{"formula": "MgSc2B6", "sg": "P6/mmm", "case": "(10-10) surface, 18.6 Å film", "xc": "vdW-DF-cx", "remark": "doubtful: it includes the strain energy of another functional's geometry", "surface energy σ [J/m^2]": 3.20}
{"formula": "tetragonal ordered ZrSiTe₀.₅Se₀.₅", "sg": "P4mm, no. 99", "case": "S on the Se site (S(Se)), 25% S", "xc": "DFT-r2SCAN", "remark": "doubtful: differences from other cells or methods may come from unequal k-meshes, smearings or other settings", "average DOS within approximately ±0.4 eV of the Fermi level [states/eV per atom]": 0.167}
{"formula": "orthorhombic intermetallic Pt₅AgZn₆", "sg": "Cmmm, no. 65", "case": "(010)-oriented surface, 18.0 Å film", "xc": "PET-OMAD-S (machine-learned potential)", "surface energy σ [J/m^2]": 1.59}
{"formula": "tetragonal lanthanum copper oxide La₄Cu₂O", "sg": "I4/mmm, no. 139", "xc": "r2SCAN+rVV10", "volume per atom [A^3/atom]": 25.2}
{"formula": "orthorhombic intermetallic Pd₈AuSn₂", "sg": "Immm, no. 71", "xc": "rev-vdW-DF2", "remark": "doubtful: it includes the strain energy of another functional's geometry", "formation energy from the elements [eV per atom]": -0.23}
{"formula": "tetragonal titanium selenide Ti₃Se", "sg": "I-4, no. 82", "xc": "DFT-PBEsol", "bulk modulus B [GPa]": 140}
{"formula": "orthorhombic tantalum vanadium germanide TaV₂Ge₆", "sg": "C222, no. 21", "case": "(001)-oriented surface, 6.6 Å film", "xc": "DFT-PBEsol", "magnetic moment [μB/atom]": 0.30}
{"formula": "Co3Ni", "sg": "R-3m", "xc": "DFT-PBEsol", "lowest optical phonon frequency at Γ (imaginary shown as negative) [cm⁻¹]": 114.9}
{"formula": "monoclinic K₂PbSeTe", "sg": "P2₁/m, no. 11", "xc": "r2SCAN+rVV10+SOC", "directional harmonic mean hole mass ⟨1/m_h*⟩⁻¹ [m_0]": 0.755}
{"formula": "D019 Fe3Ge", "sg": "P63/mmc", "case": "Pd substituting for Ge, 1 in 6", "xc": "rMS-RPBEl", "average DOS within approximately ±0.4 eV of the Fermi level [states/eV per atom]": 0.686, "near-E_F spin polarization [%]": -29.89, "M_tot per cell [μB]": 43.17, "largest local magnetic moment (spin contribution) [μB]": 2.491}
{"formula": "cubic intermetallic Ni₃In₇", "sg": "Im-3m, no. 229", "case": "neutral native In interstitial (Inᵢ), 40-atom cell, Ni-rich", "xc": "DFT-PBEsol", "E_form [eV]": 2.23}
{"formula": "orthorhombic intermetallic Pt₁₃Ag₃", "sg": "Amm2, no. 38", "case": "Zn on the Ag site (Zn(Ag)) (next to 1 Ag and 11 Pt), 1 in 6", "xc": "DFT-r2SCAN", "unit-cell edge length a [Å]": 7.928, "b-axis lattice constant [Å]": 7.941, "unit cell dimension c [Å]": 7.856, "mean dopant–neighbour distance over the 12 closest atoms [Å]": 2.767, "ΔV_atom/V_atom [%]": -0.684}